DFT results

aqueous conversion of [Zr(C2H2O3)(OH)2(H2O)3] (distorted pentagonal bipyramidal, singlet, ligand bound by 1 alcohol O and 1 carboxyl O) to [Zr(C2H3O3)(OH)3(H2O)] (octahedral, singlet, ligand bound by 1 alcohol OH and 1 carboxyl O, protonated at coordinated alcohol O), balanced by liquid water; ligand, in any protonation state: glycolate by PBE0-D3(BJ)/SMD//B3LYP-D4 with no outer waters (remark: not checked against measurements) => standard Gibbs free energy change at 25 °C -15.4 kJ/mol
slab model of the orthorhombic Pbcn Hf0.5Zr0.5O2 (011) surface (free-standing, 7 cation layers), bare slab with cations ordered in alternating Hf and Zr planes, Miller indices for a 4.9 × 5.7 × 5.2 Å cell by r2SCAN+rVV10 (remark: this method missed its lab check) => expansion (+) or contraction (−) of the 1–2 cation layer spacing relative to bulk (numbering starts at the face with the higher vacuum level) -18.4 %, expansion (+) or contraction (−) of the 2–3 cation layer spacing relative to bulk (numbering starts at the face with the higher vacuum level) 1.7 %, expansion (+) or contraction (−) of the 3–4 cation layer spacing relative to bulk (numbering starts at the face with the higher vacuum level) 1.6 %, expansion (+) or contraction (−) of the 4–5 cation layer spacing relative to bulk (numbering starts at the face with the higher vacuum level) 1.6 %, expansion (+) or contraction (−) of the 5–6 cation layer spacing relative to bulk (numbering starts at the face with the higher vacuum level) 0.5 %, expansion (+) or contraction (−) of the 6–7 cation layer spacing relative to bulk (numbering starts at the face with the higher vacuum level) -18.0 %